We ran r2SCAN on BeF6LuTl [P21/m, #11] and found that its Tl-site V_zz is 2.68 ×10²¹ V/m², its Tl quadrupolar asymmetry parameter η_Q is 0.60, its Lu-site V_zz is 7.56 ×10²¹ V/m², its Lu quadrupolar asymmetry parameter η_Q is 0.85, its magnitude of the Lu quadrupole coupling constant is 638 MHz and its highest zero-field quadrupole resonance frequency of the Lu nuclei is 126 MHz.
We ran r2SCAN on Nb3O24P6Sb [Pc, #7] and found that its Sb-site V_zz is -3.56 ×10²¹ V/m², its Sb quadrupolar asymmetry parameter η_Q is 0.53, its magnitude of the Sb quadrupole coupling constant is 46.7 MHz and its highest zero-field quadrupole resonance frequency of the Sb nuclei is 13.3 MHz.
When C10H12Cl2N2Si [C2/c, #15] is calculated with r²SCAN+rVV10, the N-site V_zz is -4.77 ×10²¹ V/m², the N quadrupolar asymmetry parameter η_Q is 0.01, the magnitude of the N quadrupole coupling constant is 2.36 MHz, the highest zero-field quadrupole resonance frequency of the N nuclei is 1.77 MHz, the Si-site V_zz is -12.0 ×10²¹ V/m² and the Si quadrupolar asymmetry parameter η_Q is 0.22.
We ran r²SCAN+rVV10 on GeRbS3Y [P21/m, #11] and found that its Ge-site V_zz is -9.80 ×10²¹ V/m², its Ge quadrupolar asymmetry parameter η_Q is 0.21, its magnitude of the Ge quadrupole coupling constant is 46.4 MHz and its highest zero-field quadrupole resonance frequency of the Ge nuclei is 7.71 MHz.
When Ag4Te2Se [C2/m] is calculated with r2SCAN, the Te-site V_zz is 51.7 ×10²¹ V/m², the Te quadrupolar asymmetry parameter η_Q is 0.02, the Se-site V_zz is -14.6 ×10²¹ V/m² and the Se quadrupolar asymmetry parameter η_Q is 0.04.
When BaMgGa3 [I-4m2] is calculated with r2SCAN, the Ba-site V_zz is 6.22 ×10²¹ V/m², the Ba quadrupolar asymmetry parameter η_Q is 0.00, the magnitude of the Ba quadrupole coupling constant is 35.5 MHz, the highest zero-field quadrupole resonance frequency of the Ba nuclei is 17.7 MHz, the Mg-site V_zz is -1.39 ×10²¹ V/m² and the Mg quadrupolar asymmetry parameter η_Q is 0.00.
We ran r2SCAN on ordered LaCu2In0.5Ga1.5 [P-4m2, #115] and found that its La-site V_zz is 5.84 ×10²¹ V/m², its La quadrupolar asymmetry parameter η_Q is 0.16, its magnitude of the La quadrupole coupling constant is 29.1 MHz, its highest zero-field quadrupole resonance frequency of the La nuclei is 6.22 MHz, its In-site V_zz is -8.87 ×10²¹ V/m² and its In quadrupolar asymmetry parameter η_Q is 0.00.
We ran r²SCAN+U+rVV10 on Br4CuFe [I-4, #82] and found that its Cu-site V_zz is -1.15 ×10²¹ V/m², its Cu quadrupolar asymmetry parameter η_Q is 0.00, its magnitude of the Cu quadrupole coupling constant is 6.13 MHz, its highest zero-field quadrupole resonance frequency of the Cu nuclei is 3.06 MHz, its Fe-site V_zz is 1.39 ×10²¹ V/m² and its Fe quadrupolar asymmetry parameter η_Q is 0.00.
When Ca2Mg4Zn [R-3m, #166] is calculated with r2SCAN, the Ca-site V_zz is 0.76 ×10²¹ V/m², the Ca quadrupolar asymmetry parameter η_Q is 0.00, the magnitude of the Ca quadrupole coupling constant is 0.752 MHz, the highest zero-field quadrupole resonance frequency of the Ca nuclei is 0.161 MHz, the Zn-site V_zz is -0.28 ×10²¹ V/m² and the Zn quadrupolar asymmetry parameter η_Q is 0.00.
When CoCsO8Se2 [P-1, #2] is calculated with r²SCAN+U, the Cs-site V_zz is 6.10 ×10²¹ V/m², the Cs quadrupolar asymmetry parameter η_Q is 0.08, the magnitude of the Cs quadrupole coupling constant is 0.506 MHz, the highest zero-field quadrupole resonance frequency of the Cs nuclei is 0.108 MHz, the Co-site V_zz is 21.4 ×10²¹ V/m² and the Co quadrupolar asymmetry parameter η_Q is 0.05.
We ran r2SCAN on AuBa6PtRh [P-31c, #163] and found that its Ba-site V_zz is -6.34 ×10²¹ V/m², its Ba quadrupolar asymmetry parameter η_Q is 0.78, its magnitude of the Ba quadrupole coupling constant is 36.2 MHz, its highest zero-field quadrupole resonance frequency of the Ba nuclei is 19.8 MHz, its Rh-site V_zz is -0.55 ×10²¹ V/m² and its Rh quadrupolar asymmetry parameter η_Q is 0.00.
We ran r²SCAN+U on CuSe3O9 [Cc] and found that its Cu-site V_zz is -18.7 ×10²¹ V/m², its Cu quadrupolar asymmetry parameter η_Q is 0.43, its magnitude of the Cu quadrupole coupling constant is 99.6 MHz and its highest zero-field quadrupole resonance frequency of the Cu nuclei is 51.3 MHz.
We ran r²SCAN+rVV10 on C9H11IO3 [P-1] and found that its I-site V_zz is 108 ×10²¹ V/m², its I quadrupolar asymmetry parameter η_Q is 0.03, its magnitude of the I quadrupole coupling constant is 1803 MHz and its highest zero-field quadrupole resonance frequency of the I nuclei is 541 MHz.
We ran r2SCAN on InN3Zr4 [P63/mmc, #194] and found that its In-site V_zz is -24.0 ×10²¹ V/m², its In quadrupolar asymmetry parameter η_Q is 0.00, its magnitude of the In quadrupole coupling constant is 448 MHz and its highest zero-field quadrupole resonance frequency of the In nuclei is 74.6 MHz.
We ran r2SCAN on BiGa4Zn [C2/m, #12] and found that its Zn-site V_zz is -1.28 ×10²¹ V/m², its Zn quadrupolar asymmetry parameter η_Q is 0.97, its magnitude of the Zn quadrupole coupling constant is 3.77 MHz, its highest zero-field quadrupole resonance frequency of the Zn nuclei is 1.00 MHz, its Bi-site V_zz is 9.10 ×10²¹ V/m² and its Bi quadrupolar asymmetry parameter η_Q is 0.81.
We ran r2SCAN on EuGeMn2N [Cmcm, #63] and found that its Eu-site V_zz is 7.80 ×10²¹ V/m², its Eu quadrupolar asymmetry parameter η_Q is 0.33, its magnitude of the Eu quadrupole coupling constant is 170 MHz, its highest zero-field quadrupole resonance frequency of the Eu nuclei is 50.1 MHz, its Mn-site V_zz is -5.73 ×10²¹ V/m² and its Mn quadrupolar asymmetry parameter η_Q is 0.89.